Simulation summary

transition-state theory on r²SCAN+rVV10 predicts that the reaction [C4H9S]* + Si2Cl6 → Cl* + [C4H9S]Si(SiCl3)Cl2 at a full inhibitor layer of butanethiol (bound by BuSH → C4H9S* + ½ H2; 6.1 per nm²), less one molecule per cell, on bare tungsten(110) (1.48 nm² cell, gas at 10 Pa) (remark: not checked against measurements; from a constrained structure, not a true saddle; the reference layer relaxed to a lower form; the top may be a constrained point on the way into the layer; with estimated vibrations) has a Arrhenius activation energy of the reaction from the adsorbed state (400 °C) of 1.81 eV, a log10 of the prefactor of the reaction from the adsorbed state in s⁻¹ (400 °C) of 12.2, a log10 of the rate constant of the reaction from the adsorbed state in s⁻¹ (400 °C) of -1.4 and a log10 of the reaction probability per collision (400 °C) of -15.2. transition-state theory on r²SCAN+rVV10 gives the reaction RuO4 → RuO3* + O* at a full inhibitor layer of butyl(dimethylamino)dimethylsilane (bound by SiMe2(nBu)(NMe2) → SiC8H20N* + ½ H2; 1.3 per nm²), less one molecule per cell, on bare copper(111) (1.48 nm² cell, gas at 10 Pa) (remark: not checked against measurements; with estimated vibrations) a Arrhenius activation energy of the reaction from the adsorbed state (250 °C) of 0.81 eV, a log10 of the prefactor of the reaction from the adsorbed state in s⁻¹ (250 °C) of 13.2, a log10 of the rate constant of the reaction from the adsorbed state in s⁻¹ (250 °C) of 5.4, a log10 of the reverse rate constant in s⁻¹ (250 °C) of 8.0 and a log10 of the forward rate per site in s⁻¹, ignoring the reverse reaction (250 °C) of 4.2. transition-state theory on ωB97M-V//r²SCAN+rVV10 predicts that the reaction Cl* + MoF6 → F* + MoF5Cl on Cl-covered m-HfO2(-111) (terminal: 2.3 nm⁻², bridging: 6.9 nm⁻²) (1.31 nm² cell, gas at 10 Pa) (remark: r2SCAN+rVV10 missed its lab check on sticking probabilities; includes the strain of a crowded layer; the saddle covers only part of the step) has a Arrhenius activation energy of the reaction from the adsorbed state (250 °C) of 0.79 eV, a log10 of the rate constant of the reaction from the adsorbed state in s⁻¹ (250 °C) of 2.7, a log10 of the reverse rate constant in s⁻¹ (250 °C) of 4.0 and a log10 of the reaction probability per collision (250 °C) of -10.4. transition-state theory on optB88-vdW//r²SCAN+rVV10 predicts that the reaction Ru(EtCp)2 → C14H17Ru* + H* (by C-H scission, on the surface's metal atoms; Ru(EtCp)2 = bis(ethylcyclopentadienyl)ruthenium) at a full inhibitor layer of octylphosphonic acid (bound by OctPO3H2 → PC8H18O3* + ½ H2; 5.0 per nm²) on bare TiN(100) (1.78 nm² cell, gas at 10 Pa) (remark: not checked against measurements; from a constrained structure, not a true saddle; its electronic state is in doubt; with estimated vibrations) has a Arrhenius activation energy of the reaction from the adsorbed state (250 °C) of 3.26 eV and a log10 of the rate constant of the reaction from the adsorbed state in s⁻¹ (250 °C) of -17.9.